Calculated properties

| crystal | symmetry | case | theory | remark | result |
|---|---|---|---|---|---|
| ScAgHfS4 | Imma | - | r2SCAN | - | CBM effective mass 0.35 m0 |
| orthorhombic MnAlF₅ | Cmcm, orthorhombic | Mn-site Cu, sublattice concentration 1/6 | optPBE-vdW | doubtful: the moment doesn't fit the electron count, so bands are partly filled on this k-mesh | net magnetic moment of the simulation cell (spin only) 25.47 μB; highest spin moment of any atom 4.579 μB |
| trigonal NbS | P3̄m1, trigonal | Nb-site Sn, sublattice concentration 1/18 | r2SCAN | - | density of electronic states g(E) within roughly 0.4 eV on either side of the Fermi level 0.557 states/eV per atom |
| orthorhombic Cd₂HgSSe₂ | Cmc2₁, orthorhombic | - | r2SCAN | - | average volume per atom 27.9 Å3/atom |
| cubic HfCu₄Al | F4̄3m, cubic | neutral Hf on the Cu site, 48-site supercell, all Δμ = 0 relative to the elemental phases | r2SCAN | - | formation energy 1.84 eV |
| monoclinic Tl₂BiAsTe₄ | P2/m, monoclinic | As-site Ge, sublattice concentration 1/4 | PBEsol | - | calculated HOMO-LUMO gap 0.000 eV |
| rhombohedral CsRbInBiI₆ | R3, rhombohedral | - | HSE06 | - | average volume per atom 50.2 Å3/atom |
| TiHfTaSe6 | P1 | - | r²SCAN+D3(BJ) | - | lattice parameter a 3.590 Å; lattice constant b 6.169 Å; lattice parameter c 9.513 Å |
| orthorhombic Mo₂IrRh | Pmm2, orthorhombic | neutral Rh on the Mo site (site 1 of 2), 32-site supercell, all Δμ = 0 relative to the elemental phases | vdW-DF-C09 | doubtful: it includes the strain energy of another functional's geometry | formation energy -0.05 eV |
| tetragonal Sc₄Zr₅ | I4/mmm, tetragonal | - | WC | - | density of electronic states g(E) within roughly 0.2 eV on either side of the Fermi level 1.417 states/eV per atom |
| monoclinic YLuW₂N₆ | C2/c, monoclinic | - | AM05 | doubtful: it includes the strain energy of another functional's geometry | ΔH_mix relative to YWN₃ (C2/c) and LuWN₃ (C2/c) 9.783 meV per atom |
| monoclinic Ca₂FeSbO₆ | P2₁/c, monoclinic | Fe-site Co, sublattice concentration 1/4 | r²SCAN+rVV10 | not the ground state; doubtful: it includes the strain energy of another functional's geometry | substitutional energy 1.58 eV |
| hexagonal TaRh₃(0001) | P6₃/mmc, hexagonal | 6.6 Å slab | HISS | - | density of electronic states g(E) within roughly 0.2 eV on either side of the Fermi level 0.633 states/eV per atom |
| SrMg11Ni | P-1 | - | HSE06 | - | density of electronic states g(E) within roughly 0.4 eV on either side of the Fermi level 0.428 states/eV per atom |
| hexagonal RbZnP(112̄0) | P6₃/mmc, hexagonal | 8.1 Å slab | r2SCAN | - | conduction band minimum below the vacuum level 1.88 eV |
| orthorhombic ordered Sn₀.₃₇₅Ge₀.₃₇₅Si₀.₂₅ | Pmm2, orthorhombic | Sn-site Ga (next to 4 Si), sublattice concentration 1/12 | r²SCAN+rVV10 | - | substitutional energy -0.24 eV |
| tetragonal ordered Ta₁.₅Nb₀.₅Mo | P4/mmm, tetragonal | neutral Mo-site vacancy, calculated in a cell of 24 atoms | HSE06 | - | density of electronic states g(E) within roughly 0.4 eV on either side of the Fermi level 0.815 states/eV per atom |
| rhombohedral CuBiSeTe | R3̄m, rhombohedral | 2D slab, 1-layer | rev-vdW-DF2 | - | E_vac − E_VBM 5.16 eV |
| tetragonal Ti₂CrRh(1 1 0) | P4/mmm, tetragonal | 4.2 Å slab | HSE06 | doubtful: it includes the strain energy of another functional's geometry | surface energy 2.50 J/m2 |
| triclinic Rh₈PbGe₅Si₂ | P1, triclinic | near pair | HISS | - | density of electronic states g(E) within roughly 0.4 eV on either side of the Fermi level 0.261 states/eV per atom |
| Rb2SnBr2Cl4 | I4/mmm | - | r2SCAN | - | average ε∞ 2.881; long-wavelength refractive index n∞ averaged over polarisation directions 1.697 |
| monoclinic Sc₃Hf₂Ti₃N₈ | C2/m, monoclinic | - | PBEsol | - | ΔHf -1.98 eV/atom |
| monoclinic Hf₂Co₃Si₄ | P2₁/c, monoclinic | - | r2SCAN | - | average volume per atom 13.0 Å3/atom |
| rhombohedral Bi₂ScAlO₆ | R3, rhombohedral | - | SevenNet-0 (machine-learned potential) | - | average volume per atom 12.7 Å3/atom |
| hexagonal Y₃Pt₂AgIn₃(101̄0) | P6̄2m, hexagonal | 6.7 Å slab | WC | - | density of electronic states g(E) within roughly 0.2 eV on either side of the Fermi level 0.888 states/eV per atom |
| trigonal CsGeO₆I | P312, trigonal | - | TASK | - | calculated largest gap near EF 3.994 eV; calculated HOMO-LUMO gap 3.994 eV |
| orthorhombic MoPt₂ | Cmcm, orthorhombic | neutral Pt-site vacancy, in the platinum-rich limit, using a cell of 36 atoms | r2SCAN | - | formation energy 2.22 eV |
| monoclinic Sr₃Zn₂Sn₄(0 1 0) | C2/m, monoclinic | 9.3 Å slab | LDA | - | electron work function 3.08 eV |
| monoclinic Bi₂O₂Se(0 0 1) | C2/c, monoclinic | 11.5 Å slab | HISS | doubtful: it includes the strain energy of another functional's geometry | surface energy 0.34 J/m2 |
| monoclinic AgCu₉ | C2/m, monoclinic | - | PBEsol | without LO-TO splitting | maximum zone-center phonon frequency (no LO-TO splitting) 249 cm^-1 |
| CaAgZnSi2 | I-4m2 | neutral Ag interstitial, 25-atom cell | r2SCAN | - | maximum host-atom displacement 0.498 Å |
| tetragonal Pd₂CuIn(1 0 0) | I4/mmm, tetragonal | 4.1 Å slab | HSE06 | doubtful | electron work function 4.61 eV |